Simulation summary

With PBEsol, with independent particles, we obtain for orthorhombic Hf4PdCu (space group Cmmm) (gap: HSE06, wavelength: 248, period: 100, width: 30, height: 150) a 248 nm refractive index (RI) of the film of 2.20 and an imaginary refractive index k of the film at 248 nm of 2.33.
Calculations on triclinic Fe13Ti7O30 (space group P1) (gap: HSE06, wavelength: 248, period: 100, width: 30, height: 150) with r²SCAN+U with the gap of HSE06, with independent particles yield a 248 nm refractive index (RI) of the film of 2.45 and an imaginary refractive index k of the film at 248 nm of 1.01.
Calculations on tetragonal Sc2HfTiSn2 (space group P-4m2) (gap: HSE06, wavelength: 248, period: 100, width: 30, height: 150) with r²SCAN, with independent particles yield a 248 nm refractive index (RI) of the film of 2.28 and an imaginary refractive index k of the film at 248 nm of 1.99.
Calculations on cubic elemental manganese (space group Im-3m) (gap: HSE06, wavelength: 248, period: 100, width: 30, height: 150) with r²SCAN, with independent particles yield a 248 nm refractive index (RI) of the film of 1.82 and an imaginary refractive index k of the film at 248 nm of 3.18.